First-principles data

When PdNiGeSi [Pmn2_1] is calculated with DFT-PBE (remark: doubtful), the electronic DOS in a window of about ±0.2 eV centered on the Fermi energy is 0.285 states/eV per atom.
When the (10-10) surface plane of wurtzite ZnSe (7.0 Å film) is calculated with DFT (LDA), the ionization potential is 5.93 eV. Measurements on ZnSe (F-43m) find an ionisation energy of 6.76 eV.
We ran DFT (LDA) on a (001) film of VSi2 (about 10 Å thick, with Ta for the outermost V) and found that its mean distance to the closest neighbouring atom is 2.468 Å, its z_max − z_min of the atomic positions is 8.558 Å and its distance from a substituted site to the nearest host atom in the film is 2.498 Å.
When the (11-20) surface of TiMoN2 [P-6m2] (8.6 Å film) is calculated with r²SCAN+rVV10, the vacuum work function is 4.21 eV.
When the (1 0 0) surface plane of ordered Sn0.5Si0.5O2 [P-42_1m] (8.9 Å film) is calculated with HSE03, the ionization potential is 8.78 eV.
We ran revPBE on the (0 0 1) surface plane of TiAl4 [Immm] (21.1 Å film) (remark: doubtful: it includes the strain energy of another functional's geometry) and found that its γ_surf is 1.22 J m⁻².
When Mn3Co3AsSbP [P-6] is calculated with DFT-PBE, the theoretical band-gap energy is 0.00 eV.
We ran DFT-PBE on the (0 0 1) surface plane of baddeleyite-type TaNO (5.2 Å film) and found that its electron affinity χ is 4.53 eV.
When a neutral aluminum vacancy in ordered Sc0.75Al0.25N [R-3m] (32-atom cell) is calculated with r²SCAN+rVV10 (remark: doubtful: the moment doesn't fit the electron count, so bands are partly filled on this k-mesh), the net spin magnetization integrated over the cell is 2.06 μB and the maximum site-projected spin moment is 0.232 μB.
We ran DFT (LDA) on ordered Ta0.5Nb0.5P [Imm2] (under +0.5% of biaxial strain in the (010) plane ({100} on the underlying tetragonal axes)) and found that its unit cell dimension a is 3.283 Å, its cell parameter along the b axis is 3.311 Å and its c-axis lattice parameter is 11.30 Å.
We ran rVV10 on a sheet of SnGeBi4Te8 [P-1] (2 layers) and found that its cleavage energy is 0.40 J m⁻².
We ran DFT-r2SCAN on a nitrogen atom occupying an oxygen lattice site (site 4 of 4) in BaSrTi2O6 [P4mm] (8.33% N) and found that its net spin magnetization integrated over the cell is 1.001 μB and its maximum site-projected spin moment is 0.510 μB.